Simulation summary

According to GGA-PBEsol, tetragonal BeLi2GeSe4 [I-4] has a static ε_r of 9.
At the r²SCAN level, CuPbAsO4 [P-1] (+1.5% biaxial strain in the (001) plane, other dimensions held) shows a static ε_r of 14.